Simulation summary

- (0001) face of hexagonal-phase La<sub>2</sub>O<sub>3</sub> after hydroxylation, with OH at an areal density of 10.0 nm⁻², Ta atom (in C8H24N4Ta; bonded to 4 N, and to 2 O of the surface) of the adsorbed product of the step O-H* + Ta(NMe2)5 → O-Ta(NMe2)4* + HNMe2, adsorbed at an areal density of 0.83/nm²: r2SCAN on r2SCAN+rVV10 geometries (remark: one of several forms of this termination; the surface is metastable, as it has a lower form; the product may have lower forms; a little less sure, as it converged slowly) atoms-in-molecules (AIM) charge on Ta with the core vacancy present and its charge counted 2.45 e, extra electrons in the adsorbate's Bader volumes with the core hole relative to the ground state (overestimate of charge transfer) 0.36
- Ge4SeS3 (P-1), Bi on S's site, an ordered alloy, on the 2i site with 3 Ge neighbours at a mean 2.43 Å: r2SCAN+rVV10 nearest-neighbour Bi–Ge distance, charge state 0 2.74 Å, bismuth displacement from the lattice site in the 0 charge state 0.18 Å, nearest-neighbour Bi–Ge distance, charge state -1 2.74 Å, bismuth displacement from the lattice site in the -1 charge state 0.30 Å